First-principles data

Crystal; Symmetry; Method; Remark; Bulk elastic modulus [GPa]; lab value
InSc2Al3N6; Amm2; PET-OMAD-S+D3(BJ) (machine-learned potential); -; 237; -
FeIr2Ni; P4/mmm, #123; PET-OMat-S (machine-learned potential); not the ground state; 235; -
ordered Ge0.2Si0.8C; Imm2, #44; PET-MAD-S 1.6 (machine-learned potential); -; 201; -
Au2CuInBi; P3m1; PET-OMAD-S (machine-learned potential); -; 89; -
Lu2AsPO8; I-4m2; GGA-PBEsol; -; 157; -
wurtzite CdO; -; GGA-PBEsol; -; 103; CdO (Fm-3m): bulk modulus 140 GPa
PbSnO2S; P4/mmm; SevenNet-0 (machine-learned potential); -; 94; -
PtP2; C2/c; PET-OMat-S (machine-learned potential); -; 126; -